Simulation summary

Q: What does r2SCAN meta-GGA give for a B2 ScPd(111) slab (Sc termination above Pd)?
A: The work function is 2.72 eV.

Q: What does r2SCAN meta-GGA give for a filled skutterudite LaRu4As12(211) slab (As termination above LaRu (out of LaRu2) and As)?
A: The work function is 4.29 eV.